Relaxed structures from a DFT study of these cases:
- P on Si's site with added H near the interface of SiO2 on Si(001) (model 3)
- P on Si's site near the interface of SiO2 on Si(001) (model 3)

They can include metastable forms and reference structures, such as a clean host or a free molecule. Learned potentials proposed many of the starting structures, and made any amorphous part.

A periodic cell (H7O69PSi132, charge +2), relaxed in r2SCAN:
209
Lattice="10.8886 0 0 0 10.8886 0 0.5359 0.1607 30.0152" pbc="T T T"
O 2.804 8.201 0.148
O 8.317 2.718 0.236
Si 4.388 4.117 0.602
Si 1.646 7.109 0.575
Si 3.924 9.327 0.597
Si 1.273 1.291 0.686
Si 7.242 1.576 0.742
Si 7.439 7.39 0.742
Si 9.125 9.113 0.717
Si 9.434 3.788 0.806
Si 2.807 5.417 1.826
Si 2.822 0.047 1.944
Si 8.318 5.534 1.942
Si 0.08 8.219 1.947
Si 5.565 8.219 1.922
Si 5.67 2.788 2.032
Si 8.292 10.861 2.077
Si 0.043 2.629 2.158
Si 4.206 6.77 3.238
Si 4.217 1.405 3.293
Si 1.482 4.098 3.305
Si 1.441 9.586 3.317
Si 6.974 4.186 3.37
Si 9.711 6.798 3.354
Si 6.834 9.575 3.38
Si 9.624 1.282 3.499
Si 2.823 8.155 4.61
Si 5.521 0.058 4.727
Si 2.852 2.748 4.677
Si 8.296 2.775 4.735
Si 0.156 5.445 4.724
Si 5.549 5.483 4.702
Si 8.272 8.178 4.664
Si 0.138 10.857 4.799
Si 4.125 9.562 6.006
Si 1.482 1.397 6.072
Si 6.878 1.447 6.055
Si 4.194 4.12 6.057
Si 9.674 4.109 6.101
Si 1.495 6.828 6.067
Si 6.924 6.846 6.058
Si 9.614 9.501 6.086
Si 8.306 0.087 7.388
Si 5.548 2.776 7.442
Si 2.853 5.471 7.442
Si 8.264 5.463 7.44
Si 5.49 8.182 7.377
Si 11.002 8.18 7.449
Si 2.813 10.902 7.427
Si 0.133 2.735 7.461
Si 6.614 9.867 8.508
Si 4.176 1.398 8.752
Si 9.652 1.38 8.837
Si 1.527 4.067 8.804
Si 6.944 4.087 8.815
Si 9.742 6.71 8.807
Si 4.209 6.828 8.83
Si 1.482 9.527 8.804
H 7.644 8.7 9.479
Si 5.496 0.096 10.194
Si 2.876 2.724 10.182
Si 8.295 2.738 10.203
Si 0.188 5.373 10.2
Si 5.605 5.454 10.162
Si 2.836 8.181 10.186
Si 11.018 10.87 10.164
P 8.521 7.91 10.361
Si 1.522 1.338 11.537
Si 1.524 6.759 11.542
Si 4.186 9.569 11.535
Si 6.889 1.412 11.558
Si 4.259 4.087 11.555
Si 9.693 4.061 11.575
Si 6.968 6.736 11.619
Si 9.68 9.492 11.565
Si 5.605 8.235 12.834
Si 8.186 10.818 12.821
Si 11.075 2.686 12.893
Si 2.923 5.436 12.918
Si 10.991 8.049 12.885
Si 5.573 2.77 13.01
Si 8.36 5.404 12.988
Si 2.862 10.914 12.97
Si 9.611 1.271 14.073
Si 4.316 6.864 14.217
Si 1.46 9.419 14.161
Si 1.577 4.042 14.26
Si 6.9 9.511 14.302
Si 4.215 1.402 14.402
Si 6.977 4.127 14.394
Si 9.677 6.775 14.386
Si 10.899 10.727 15.414
Si 2.847 8.147 15.535
Si 8.401 2.637 15.551
Si 11.118 5.369 15.633
Si 5.789 5.749 15.688
Si 8.278 8.183 15.684
Si 5.588 10.897 15.704
Si 3.065 2.961 15.789
O 1.072 0.901 16.068
Si 10.126 3.618 16.814
Si 4.236 4.616 16.903
Si 1.808 6.55 16.927
Si 4.008 9.621 16.905
Si 7.279 1.134 16.962
Si 9.427 9.746 16.951
Si 0.841 1.979 17.263
O 2.358 2.577 17.268
Si 6.928 7.122 17.294
O 3.029 5.593 17.45
O 8.359 10.89 17.458
H 3.072 10.553 17.592
O 6.771 1.992 18.243
O 5.039 3.995 18.165
H 9.688 3.995 18.168
O 1.094 7.216 18.22
O 10.007 8.98 18.269
Si 5.38 8.534 18.411
O 11.209 1.145 18.541
Si 6.332 3.397 18.923
O 7.575 4.448 18.919
O 9.584 6.42 18.959
Si 10.638 7.663 18.996
Si 8.01 6.007 19.167
O 5.988 9.822 19.241
O 4.761 7.506 19.528
Si 10.94 1.198 20.143
O 5.867 3.109 20.419
O 9.35 1.145 20.498
O 11.058 8.102 20.486
O 0.698 2.581 20.632
O 7.735 6.316 20.741
Si 5.665 10.389 20.741
O 4.683 0.778 20.775
O 0.728 10.746 20.763
O 3.274 2.951 21.013
Si 4.556 7.65 21.144
Si 4.729 2.326 21.26
O 1.596 4.949 21.385
Si 10.959 9.419 21.433
O 7.061 10.863 21.367
O 3.029 7.254 21.481
O 4.933 9.18 21.541
Si 8.615 0.235 21.639
Si 1.792 3.33 21.553
O 9.38 9.698 21.678
O 5.511 6.648 21.962
Si 7.008 6.094 22.187
Si 2.328 6.054 22.315
O 6.993 4.536 22.643
O 5.218 2.503 22.793
O 0.817 9.149 22.828
O 1.511 2.803 23.05
O 8.753 0.977 23.057
O 3.481 5.232 23.102
O 1.344 6.663 23.434
O 7.686 6.961 23.372
Si 6.212 3.49 23.618
H 1.954 3.213 23.8
Si 0.665 8.023 23.977
O 10.012 7.708 24.238
Si 8.095 1.202 24.508
O 7.217 2.561 24.474
Si 3.92 5.114 24.642
O 5.344 4.363 24.671
Si 8.574 7.203 24.703
O 7.188 10.791 24.907
O 2.747 4.197 25.3
O 4.033 6.569 25.325
O 1.329 8.545 25.338
O 9.317 1.411 25.545
O 8.701 5.796 25.516
O 7.963 8.355 25.675
O 5.441 8.82 25.703
H 2.788 10.57 25.805
Si 6.887 9.545 25.904
O 0.751 2.689 26.148
Si 4.542 7.66 26.408
Si 2.137 9.416 26.431
Si 10.155 2.231 26.643
Si 2.03 3.563 26.596
O 9.353 3.601 26.999
Si 8.957 5.177 26.986
O 3.262 8.409 27.065
O 3.106 2.611 27.336
O 5.279 4.152 27.418
O 6.927 10.172 27.412
O 5.404 6.836 27.523
O 1.63 4.782 27.576
O 1.115 9.961 27.574
O 5.374 1.447 27.724
O 10.169 6.027 27.689
O 7.601 5.35 27.847
O 10.367 1.203 27.892
Si 4.56 2.814 27.996
Si 6.015 5.447 28.084
Si 6.15 0.228 28.462
Si 0.574 5.531 28.529
Si 11.025 10.768 28.565
O 9.904 9.744 29.166
O 1.366 6.736 29.272
H 7.686 7.308 29.327
O 5.092 10.198 29.288
O 7.205 0.921 29.474
O 4.409 3.099 29.595
O 10.924 4.46 29.614
H 2.325 2.383 29.697
O 5.745 5.368 29.698
O 0.929 0.322 29.911

A periodic cell (H7O69PSi132, charge +2), relaxed in r2SCAN:
209
Lattice="10.8886 0 0 0 10.8886 0 0.5359 0.1607 30.0152" pbc="T T T"
O 8.342 2.692 0.247
O 2.824 8.185 0.154
Si 4.413 4.099 0.599
Si 1.666 7.093 0.575
Si 3.948 9.307 0.6
Si 1.292 1.27 0.685
Si 7.265 1.55 0.744
Si 7.457 7.358 0.746
Si 9.145 9.086 0.713
Si 9.457 3.767 0.811
Si 2.835 5.403 1.842
Si 5.589 8.195 1.935
Si 2.846 0.028 1.954
Si 5.687 2.761 2.043
Si 8.333 5.505 1.962
Si 0.1 8.204 1.958
Si 8.318 10.831 2.09
Si 0.073 2.613 2.165
Si 4.245 1.375 3.309
Si 1.507 4.083 3.31
Si 4.228 6.754 3.251
Si 1.478 9.559 3.325
Si 6.993 4.147 3.385
Si 9.728 6.782 3.356
Si 6.858 9.55 3.393
Si 9.649 1.265 3.496
Si 2.864 8.145 4.65
Si 2.875 2.728 4.687
Si 0.178 5.434 4.726
Si 5.572 5.461 4.721
Si 8.294 8.151 4.686
Si 5.553 0.03 4.756
Si 8.305 2.721 4.769
Si 0.17 10.841 4.805
Si 1.518 1.373 6.08
Si 6.927 1.368 6.113
Si 4.223 4.087 6.065
Si 9.696 4.084 6.082
Si 1.519 6.806 6.073
Si 6.939 6.816 6.074
Si 4.203 9.513 6.057
Si 9.646 9.491 6.085
Si 8.288 5.421 7.429
Si 2.868 10.881 7.435
Si 0.152 2.725 7.453
Si 5.576 2.733 7.46
Si 2.876 5.449 7.451
Si 5.586 8.181 7.453
Si 11.021 8.156 7.455
Si 8.33 10.879 7.466
Si 4.231 1.35 8.787
Si 9.691 1.363 8.814
Si 1.524 4.071 8.8
Si 6.961 4.06 8.818
Si 9.677 6.743 8.792
Si 4.236 6.81 8.813
Si 1.518 9.514 8.79
Si 6.962 9.527 8.835
P 8.273 8.043 10.104
Si 0.207 10.899 10.146
Si 2.894 2.716 10.173
Si 8.302 2.696 10.221
Si 5.605 5.439 10.166
Si 11.042 5.403 10.176
Si 2.861 8.169 10.184
Si 5.58 10.915 10.195
H 8.41 10.58 10.354
Si 9.391 9.703 11.275
Si 1.537 1.362 11.54
Si 4.226 4.114 11.54
Si 1.465 6.811 11.512
Si 6.959 6.791 11.543
Si 4.185 9.592 11.532
Si 6.849 1.425 11.593
Si 9.676 4.08 11.555
Si 10.879 8.149 12.774
Si 5.593 8.243 12.824
Si 11.059 2.708 12.88
Si 2.878 5.476 12.906
Si 8.338 5.456 12.938
Si 8.141 10.884 12.923
Si 5.529 2.811 13.022
Si 2.853 10.932 12.974
Si 9.604 1.323 14.102
Si 1.39 9.446 14.094
Si 1.555 4.064 14.241
Si 4.282 6.896 14.199
Si 9.661 6.828 14.326
Si 6.861 9.518 14.325
Si 4.189 1.421 14.407
Si 6.958 4.181 14.36
Si 10.888 10.759 15.418
Si 2.794 8.184 15.499
Si 8.368 2.692 15.56
Si 11.094 5.401 15.598
Si 5.762 5.781 15.676
Si 8.264 8.196 15.682
Si 5.549 10.915 15.722
Si 3.041 2.99 15.789
O 1.073 0.91 16.089
Si 10.103 3.663 16.807
Si 4.214 4.649 16.895
Si 1.778 6.58 16.897
Si 3.959 9.632 16.902
Si 9.402 9.773 16.945
Si 7.247 1.163 16.956
Si 0.816 2.011 17.259
O 2.326 2.625 17.27
Si 6.908 7.14 17.284
O 3.006 5.634 17.427
O 8.338 10.925 17.444
H 3.038 10.549 17.63
O 6.732 2.012 18.242
O 5.011 4.032 18.164
H 9.708 4.042 18.174
O 1.06 7.246 18.189
O 9.977 9.015 18.271
Si 5.354 8.542 18.398
O 11.176 1.19 18.541
Si 6.302 3.422 18.917
O 7.554 4.463 18.91
O 9.556 6.447 18.944
Si 10.612 7.689 18.978
Si 7.986 6.023 19.156
O 5.95 9.839 19.223
O 4.759 7.509 19.528
Si 10.916 1.218 20.142
O 5.838 3.138 20.415
O 9.327 1.156 20.497
O 11.047 8.114 20.47
O 0.672 2.595 20.649
O 7.722 6.322 20.735
Si 5.644 10.401 20.728
O 0.708 10.76 20.747
O 4.669 0.795 20.769
O 3.253 2.958 21.028
Si 4.552 7.658 21.142
Si 4.713 2.341 21.259
O 1.58 4.957 21.399
Si 10.947 9.429 21.416
O 7.045 10.862 21.355
O 3.027 7.254 21.479
O 4.914 9.193 21.532
Si 8.597 0.236 21.631
Si 1.771 3.338 21.566
O 9.367 9.702 21.668
O 5.511 6.669 21.973
Si 7.005 6.1 22.184
Si 2.327 6.06 22.319
O 6.987 4.542 22.641
O 5.214 2.508 22.79
O 0.811 9.158 22.809
O 8.738 0.97 23.054
O 1.491 2.813 23.064
O 3.479 5.232 23.102
O 1.356 6.678 23.444
O 7.702 6.957 23.366
Si 6.21 3.491 23.614
H 1.95 3.215 23.809
Si 0.673 8.043 23.968
O 10.023 7.724 24.245
Si 8.09 1.2 24.506
O 7.213 2.56 24.472
Si 3.921 5.111 24.64
O 5.345 4.362 24.672
Si 8.587 7.202 24.697
O 7.187 10.788 24.914
O 2.751 4.192 25.301
O 4.035 6.564 25.328
O 1.344 8.582 25.32
O 9.318 1.41 25.541
O 8.727 5.794 25.509
O 7.966 8.345 25.673
O 5.445 8.814 25.714
H 2.824 10.58 25.835
Si 6.893 9.536 25.905
O 0.763 2.671 26.155
Si 4.546 7.65 26.413
Si 2.154 9.422 26.434
Si 10.162 2.221 26.641
Si 2.043 3.548 26.596
O 9.368 3.597 26.998
Si 8.976 5.174 26.979
O 3.263 8.397 27.068
O 3.126 2.597 27.329
O 5.302 4.135 27.418
O 6.946 10.157 27.415
O 5.405 6.822 27.529
O 1.646 4.761 27.584
O 1.127 9.958 27.577
O 5.391 1.431 27.733
O 10.188 6.019 27.689
O 7.616 5.351 27.835
O 10.366 1.19 27.891
Si 4.578 2.8 27.994
Si 6.031 5.435 28.08
Si 6.169 0.211 28.465
Si 0.589 5.517 28.53
Si 11.03 10.759 28.565
O 9.915 9.726 29.164
O 1.386 6.719 29.274
H 7.7 7.277 29.332
O 5.114 10.178 29.292
O 7.228 0.901 29.477
O 4.421 3.089 29.593
O 10.933 4.451 29.616
H 2.343 2.355 29.689
O 5.772 5.348 29.697
O 0.929 0.311 29.917

A periodic cell (H7O69PSi132, charge +2), relaxed in r2SCAN:
209
Lattice="10.8886 0 0 0 10.8886 0 0.5359 0.1607 30.0152" pbc="T T T"
O 8.334 2.684 0.232
O 2.828 8.178 0.152
Si 4.409 4.099 0.617
Si 1.67 7.086 0.582
Si 3.949 9.304 0.595
Si 1.288 1.281 0.703
Si 9.153 9.092 0.732
Si 7.256 1.551 0.753
Si 9.446 3.756 0.804
Si 7.461 7.37 0.757
Si 2.827 5.402 1.839
Si 2.862 0.037 1.936
Si 8.325 5.492 1.936
Si 0.109 8.199 1.949
Si 5.583 8.201 1.932
Si 5.69 2.765 2.045
Si 8.312 10.84 2.085
Si 0.049 2.613 2.173
Si 4.246 1.379 3.319
Si 1.5 4.076 3.314
Si 9.742 6.746 3.327
Si 4.229 6.753 3.255
Si 1.507 9.554 3.305
Si 6.996 4.151 3.396
Si 6.849 9.566 3.39
Si 9.627 1.265 3.515
Si 2.872 8.147 4.643
Si 8.262 8.094 4.614
Si 2.871 2.733 4.683
Si 0.176 5.421 4.731
Si 5.563 5.459 4.714
Si 5.539 0.025 4.766
Si 8.31 2.743 4.78
Si 0.22 10.877 4.753
Si 9.865 9.265 5.856
Si 1.527 1.382 6.104
Si 6.854 1.447 6.11
Si 4.199 4.106 6.075
Si 9.692 4.094 6.116
Si 1.537 6.791 6.069
Si 6.934 6.81 6.081
Si 4.186 9.521 6.078
H 8.896 10.191 6.72
Si 8.28 5.445 7.448
Si 5.563 8.165 7.444
Si 0.154 2.733 7.465
Si 5.524 2.784 7.481
Si 2.867 5.454 7.459
Si 0.173 8.116 7.481
Si 2.852 10.889 7.452
Si 8.087 0.237 7.702
Si 4.196 1.376 8.806
Si 1.501 4.097 8.825
Si 6.935 4.101 8.834
Si 4.211 6.824 8.84
Si 9.644 6.789 8.822
Si 1.486 9.542 8.818
Si 9.692 1.431 8.903
Si 6.86 9.518 8.891
Si 5.517 0.054 10.227
Si 2.864 2.735 10.194
Si 8.275 2.767 10.245
Si 11.016 5.437 10.199
Si 5.591 5.468 10.186
Si 2.836 8.191 10.198
P 8.289 8.159 10.16
Si 11.014 10.87 10.201
Si 1.504 6.778 11.545
Si 9.609 9.494 11.527
Si 1.508 1.362 11.555
Si 6.868 1.415 11.585
Si 4.244 4.098 11.569
Si 9.675 4.105 11.595
Si 6.956 6.828 11.56
Si 4.158 9.592 11.571
Si 5.58 8.248 12.846
Si 8.185 10.841 12.837
Si 11.055 2.714 12.901
Si 2.903 5.453 12.922
Si 10.947 8.071 12.857
Si 5.553 2.786 13.024
Si 8.331 5.478 12.958
Si 2.834 10.939 12.993
Si 9.594 1.304 14.089
Si 1.412 9.44 14.15
Si 4.29 6.884 14.226
Si 1.561 4.062 14.267
Si 6.881 9.532 14.303
Si 4.195 1.421 14.42
Si 6.958 4.177 14.374
Si 9.659 6.804 14.385
Si 10.879 10.755 15.423
Si 8.372 2.678 15.546
Si 2.813 8.175 15.526
Si 11.095 5.389 15.632
Si 5.766 5.772 15.692
Si 8.261 8.21 15.687
Si 5.567 10.909 15.713
Si 3.046 2.985 15.802
O 1.067 0.912 16.081
Si 10.105 3.636 16.814
Si 4.215 4.643 16.912
Si 1.785 6.576 16.919
Si 3.983 9.632 16.912
Si 7.252 1.164 16.956
Si 9.403 9.777 16.959
Si 0.822 1.997 17.268
O 2.334 2.606 17.28
Si 6.913 7.142 17.293
O 3.008 5.625 17.449
O 8.341 10.929 17.457
H 3.056 10.568 17.607
O 6.736 2.017 18.237
O 5.01 4.029 18.184
H 9.677 4.014 18.171
O 1.069 7.25 18.207
O 9.976 9.009 18.28
Si 5.364 8.544 18.413
O 11.19 1.166 18.547
Si 6.307 3.42 18.926
O 7.555 4.465 18.916
O 9.566 6.439 18.951
Si 10.616 7.686 18.991
Si 7.994 6.023 19.163
O 5.97 9.834 19.242
O 4.763 7.511 19.538
Si 10.928 1.209 20.149
O 5.853 3.124 20.424
O 9.338 1.152 20.504
O 11.046 8.111 20.483
O 0.685 2.589 20.645
O 7.729 6.322 20.742
Si 5.655 10.397 20.745
O 4.676 0.788 20.783
O 0.716 10.754 20.763
O 3.265 2.954 21.031
Si 4.559 7.655 21.153
Si 4.722 2.335 21.269
O 1.591 4.952 21.403
Si 10.951 9.425 21.432
O 7.053 10.866 21.372
O 3.034 7.251 21.49
O 4.926 9.188 21.547
Si 8.607 0.238 21.643
Si 1.782 3.333 21.567
O 9.372 9.701 21.682
O 5.517 6.661 21.979
Si 7.012 6.097 22.192
Si 2.334 6.054 22.327
O 6.996 4.537 22.646
O 5.22 2.507 22.801
O 0.814 9.15 22.824
O 8.751 0.976 23.063
O 1.498 2.804 23.063
O 3.485 5.227 23.113
O 7.707 6.954 23.375
O 1.358 6.669 23.45
Si 6.219 3.49 23.623
H 1.96 3.198 23.81
Si 0.676 8.032 23.981
O 10.027 7.711 24.258
Si 8.096 1.198 24.514
O 7.221 2.559 24.481
O 5.356 4.364 24.68
Si 3.928 5.106 24.652
Si 8.588 7.197 24.708
O 7.191 10.785 24.911
O 2.764 4.179 25.311
O 4.037 6.559 25.339
O 1.349 8.569 25.332
O 8.719 5.791 25.525
O 9.32 1.403 25.553
O 7.97 8.346 25.678
O 5.449 8.811 25.72
H 2.821 10.574 25.838
Si 6.896 9.536 25.908
O 0.764 2.67 26.159
Si 4.55 7.648 26.422
Si 2.155 9.417 26.443
Si 2.043 3.545 26.605
Si 10.164 2.219 26.65
O 9.367 3.593 27.006
Si 8.97 5.169 26.994
O 3.268 8.396 27.078
O 3.118 2.596 27.352
O 5.292 4.137 27.432
O 6.95 10.164 27.414
O 5.41 6.822 27.538
O 1.643 4.767 27.581
O 1.126 9.953 27.583
O 5.389 1.432 27.739
O 10.181 6.014 27.706
O 10.372 1.19 27.901
O 7.612 5.342 27.853
Si 4.574 2.8 28.01
Si 6.027 5.433 28.095
Si 6.166 0.209 28.467
Si 0.588 5.511 28.538
Si 11.038 10.76 28.575
O 9.923 9.733 29.183
O 1.383 6.712 29.284
H 7.704 7.298 29.342
O 5.111 10.164 29.279
O 7.214 0.89 29.493
O 4.426 3.082 29.61
O 10.942 4.434 29.62
H 2.333 2.392 29.728
O 5.765 5.35 29.711
O 0.948 0.317 29.917

A periodic cell (H7O69PSi132, charge +2), relaxed in r2SCAN:
209
Lattice="10.8886 0 0 0 10.8886 0 0.5359 0.1607 30.0152" pbc="T T T"
O 2.815 8.185 0.145
O 8.317 2.705 0.232
Si 4.402 4.101 0.604
Si 1.657 7.093 0.575
Si 3.934 9.309 0.599
Si 1.283 1.272 0.689
Si 7.249 1.558 0.745
Si 7.454 7.368 0.747
Si 9.143 9.094 0.722
Si 9.435 3.771 0.807
Si 2.818 5.403 1.821
Si 2.835 0.028 1.947
Si 0.096 8.2 1.948
Si 5.577 8.2 1.918
Si 5.678 2.767 2.034
Si 8.322 5.51 1.951
Si 0.042 2.606 2.15
Si 8.306 10.844 2.074
Si 4.219 6.752 3.237
Si 4.231 1.38 3.304
Si 1.49 4.071 3.285
Si 1.464 9.562 3.324
Si 6.983 4.153 3.386
Si 9.717 6.784 3.352
Si 6.848 9.558 3.376
Si 9.628 1.268 3.503
Si 2.857 8.145 4.618
Si 5.55 0.039 4.732
Si 2.858 2.735 4.665
Si 0.157 5.406 4.696
Si 5.553 5.46 4.701
Si 8.28 8.161 4.663
Si 8.292 2.733 4.76
Si 0.15 10.844 4.787
Si 1.525 6.766 6.02
Si 4.212 9.505 6.031
Si 1.494 1.379 6.061
Si 6.916 1.374 6.108
Si 4.21 4.082 6.056
Si 9.685 4.081 6.097
Si 6.931 6.816 6.053
Si 9.633 9.498 6.076
Si 5.561 2.741 7.441
Si 2.863 5.441 7.431
Si 8.276 5.447 7.424
Si 10.989 8.089 7.366
Si 5.573 8.16 7.431
Si 2.893 10.922 7.376
Si 0.15 2.723 7.457
Si 8.3 10.877 7.453
Si 1.696 9.309 8.559
Si 4.214 1.372 8.788
Si 9.591 1.428 8.811
Si 1.494 4.095 8.8
Si 6.923 4.099 8.804
Si 4.227 6.797 8.807
Si 9.652 6.782 8.806
Si 6.909 9.541 8.811
H 0.625 10.103 9.42
P 8.274 8.156 10.127
Si 2.87 2.742 10.159
Si 8.247 2.767 10.21
Si 11.009 5.423 10.178
Si 5.591 5.455 10.166
Si 2.878 8.142 10.201
Si 5.548 10.927 10.177
Si 10.785 0.208 10.402
Si 1.481 6.769 11.527
Si 6.95 6.825 11.538
Si 4.178 9.602 11.537
Si 1.54 1.405 11.578
Si 6.849 1.417 11.562
Si 4.234 4.1 11.555
Si 9.658 4.093 11.565
Si 9.534 9.468 11.566
Si 5.571 8.243 12.829
Si 11.035 2.731 12.906
Si 2.89 5.456 12.909
Si 8.322 5.471 12.937
Si 10.94 8.07 12.852
Si 8.136 10.851 12.856
Si 5.54 2.785 13.009
Si 2.84 10.923 12.981
Si 9.58 1.301 14.083
Si 1.405 9.44 14.141
Si 4.279 6.883 14.213
Si 1.55 4.074 14.265
Si 6.847 9.525 14.313
Si 4.186 1.421 14.41
Si 6.948 4.175 14.357
Si 9.643 6.799 14.371
Si 10.869 10.753 15.414
Si 8.359 2.679 15.539
Si 2.803 8.172 15.517
Si 11.079 5.393 15.629
Si 5.757 5.77 15.678
Si 8.247 8.207 15.679
Si 5.542 10.91 15.719
Si 3.034 2.984 15.791
O 1.054 0.915 16.069
Si 10.091 3.636 16.808
Si 4.206 4.641 16.9
Si 1.773 6.575 16.913
Si 3.96 9.63 16.913
Si 9.392 9.773 16.947
Si 7.24 1.163 16.95
Si 0.809 1.997 17.259
O 2.321 2.606 17.269
Si 6.9 7.139 17.286
O 2.998 5.623 17.436
O 8.331 10.927 17.442
H 3.025 10.555 17.611
O 6.729 2.016 18.232
O 5.002 4.026 18.169
H 9.665 4.013 18.165
O 1.059 7.249 18.201
O 9.967 9.006 18.267
Si 5.35 8.542 18.407
O 11.175 1.164 18.536
Si 6.297 3.419 18.919
O 7.544 4.465 18.906
O 9.554 6.44 18.941
Si 10.605 7.686 18.984
Si 7.982 6.023 19.158
O 5.958 9.834 19.231
O 4.753 7.507 19.53
Si 10.917 1.209 20.14
O 5.84 3.128 20.415
O 9.328 1.153 20.497
O 11.034 8.113 20.474
O 0.678 2.589 20.63
O 7.717 6.322 20.735
Si 5.645 10.397 20.735
O 4.667 0.789 20.77
O 0.707 10.754 20.751
O 3.254 2.953 21.024
Si 4.547 7.654 21.146
Si 4.712 2.334 21.262
O 1.581 4.953 21.387
Si 10.942 9.427 21.425
O 7.045 10.864 21.358
O 3.021 7.252 21.48
O 4.914 9.188 21.535
Si 8.596 0.24 21.637
Si 1.77 3.334 21.557
O 9.364 9.704 21.676
O 5.505 6.66 21.97
Si 7.001 6.097 22.187
Si 2.32 6.054 22.317
O 6.984 4.538 22.64
O 5.213 2.504 22.792
O 0.808 9.152 22.813
O 8.734 0.979 23.056
O 1.48 2.806 23.052
O 3.47 5.228 23.103
O 1.338 6.667 23.434
O 7.694 6.958 23.366
Si 6.206 3.491 23.618
H 1.934 3.203 23.803
Si 0.664 8.032 23.97
O 10.013 7.721 24.244
Si 8.085 1.2 24.512
O 7.209 2.561 24.476
Si 3.912 5.109 24.643
O 5.339 4.364 24.669
Si 8.577 7.201 24.701
O 7.181 10.788 24.911
O 2.744 4.187 25.301
O 4.025 6.564 25.325
O 1.343 8.562 25.319
O 9.313 1.407 25.544
O 8.712 5.793 25.51
O 7.958 8.348 25.673
O 5.437 8.813 25.708
H 2.809 10.572 25.822
Si 6.883 9.537 25.906
O 0.753 2.674 26.152
Si 4.538 7.65 26.412
Si 2.144 9.416 26.43
Si 10.154 2.221 26.645
Si 2.032 3.55 26.6
O 9.357 3.596 26.996
Si 8.963 5.173 26.982
O 3.258 8.399 27.067
O 3.112 2.599 27.336
O 5.287 4.139 27.417
O 6.931 10.16 27.414
O 5.399 6.823 27.524
O 1.634 4.767 27.581
O 1.109 9.953 27.562
O 5.38 1.434 27.725
O 10.176 6.019 27.687
O 7.604 5.349 27.837
O 10.361 1.191 27.893
Si 4.567 2.802 27.997
Si 6.019 5.435 28.083
Si 6.155 0.215 28.466
Si 0.577 5.52 28.532
Si 11.026 10.757 28.563
O 9.913 9.73 29.17
O 1.371 6.724 29.273
H 7.705 7.286 29.332
O 5.096 10.184 29.288
O 7.211 0.904 29.478
O 4.419 3.086 29.595
O 10.922 4.452 29.615
H 2.34 2.374 29.712
O 5.758 5.352 29.698
O 0.945 0.308 29.9
